DFT results

formula, case, functional, remark, result
a-In-Zn-O (cation ratio In:Zn = 1:3), "O atom (neighbours Zn at 1.92 Å (which has 4 O), Zn at 1.93 Å (4 O), Zn at 1.97 Å (4 O), Zn at 1.97 Å (3 O); 2.5 Å from the defect) at an O vacancy with one H 2.4 Å away (charge -1; as H on metal; the missing O was bonded to 1 In and 3 Zn; the metals nearest to the vacant site are In at 1.7 Å, Zn at 1.8 Å, Zn at 2.0 Å, Zn at 2.3 Å and In at 3.3 Å)", HSE06 on r2SCAN geometries, "such values missed their lab check; a learned potential made the glass; it may ionize in a larger cell; metals trap two of the electrons, and in HSE06 such forms are almost never as stable as charge +1", quadrupole coupling C_Q of ¹⁷O -1.11 MHz; field-gradient asymmetry η 0.21
amorphous In-Ga-Zn-O (In:Ga:Zn = 3:2:1), "O atom (bonded to 1 In and 2 Ga; 2.12 Å from the defect) at an O vacancy (charge 0; the missing O was bonded to 1 In, 1 Ga and 2 Zn; nearest metals Ga at 1.7 Å, Zn at 2.0 Å, In at 2.4 Å, Zn at 2.5 Å and Ga at 3.2 Å)", HSE06 on r2SCAN geometries, "such values missed their lab check; a learned potential made the glass; the sign means little, as η is near 1", quadrupole coupling C_Q of ¹⁷O 5.50 MHz
surface reaction TiF4(ads) + SiCl3(ads) → TiF3(ads) + SiCl3F(ads) on Si/Ti-terminated Ti5Si3(0001), -, harmonic transition-state theory on r2SCAN+rVV10//rev-vdW-DF2, "the same calculation in rev-vdW-DF2 missed its lab check on barriers; run without spin, with rev-vdW-DF2's change with spin added; the program warned about an electronic state; the barrier may be too low, as DFT didn't follow the whole path; a much lower path may exist", "log10 of the forward rate constant in s⁻¹ (200 °C, per site at unit coverages) -4.0; log10 of the forward rate constant in s⁻¹ (300 °C, per site at unit coverages) -1.0; log10 of the forward rate constant in s⁻¹ (400 °C, per site at unit coverages) 1.2; log10 of the backward rate constant in s⁻¹ (300 °C, per site at unit coverages) 3.0"
"hydroxylated α-cristobalite SiO2(101) (single silanols, 4.9 OH/nm²)", "C atom (in C8H17CoN2; bonded to H, N and 2 C; one of 2 alike) of the adsorbed product of the step O-H* + Co(iPr-amd)2 → O-Co(iPr-amd)* + HiPr-amd (iPr-amd = N,N'-diisopropylacetamidinato), coverage 0.61 per nm²", HSE06 ΔSCF on r2SCAN+rVV10 geometries, not checked against measurements; the product may have lower forms, core-level C 1s binding-energy shift (relative to C bonded to 4 H in gaseous CH4) 0.26 eV
amorphous In-Ga-Zn oxide (In:Ga:Zn = 4:1:1), "Ga atom (neighbours O at 1.82, 1.85, 1.88 and 1.90 Å; nearest metal Zn at 2.90 Å; 2.59 Å from the defect) at interstitial H (charge +1; as a hydroxyl; nearest metals Ga at 2.6 Å, In at 2.6 Å, In at 2.8 Å, In at 3.0 Å and In at 3.3 Å)", r²SCAN, such values missed their lab check; a learned potential made the glass; the structure isn't a minimum in HSE06; includes a lasting rearrangement of the glass, quadrupole coupling C_Q of ⁷¹Ga 20.6 MHz; field-gradient asymmetry η 0.39
surface step Mo((CH3)3CN)(N(CH3)2)2* → Mo(N(CH3)2)2* + (CH3)3CN* on the Si-terminated Mo5Si3(110) surface, -, RPBE//rev-vdW-DF2, this method puts whole depositions too far uphill, reaction energy (each species adsorbed separately) -1.00 eV
"bare θ-TaN(0001), ending in Ta", "ordered monolayer of the carboxylic acid C7H6O2 (R-COOH → RCOO* + ½ H2, R = phenyl), 4.48 molecules per nm², 2 per cell", r2SCAN+rVV10 on rev-vdW-DF2 geometries, "this kind of calculation missed its lab check; such changes were mostly too negative; a carboxylate has bent over, and binds through its carbon too; a packing with broken molecules is lower, so the layer may not last", change in work function on coating -1.81 eV
H/Ge(100)-(2×1) at 1 ML coverage (one H on each dimerized Ge), "band of the N-C stretch of CH2 bonded to C and N (mixed with the C-C stretch of CH3 bonded to C; the lower in wavenumber of 2 such; one mode per cell) at the reacting site after the step Ge-H* + Hf(NEtMe)4 → Ge-NEtMe* + HfH(NEtMe)3, 1.3 nm² cell", PBEsol, not checked against measurements; the product may have lower forms, "infrared intensity (per cell, field normal to the surface) 9.2 km/mol"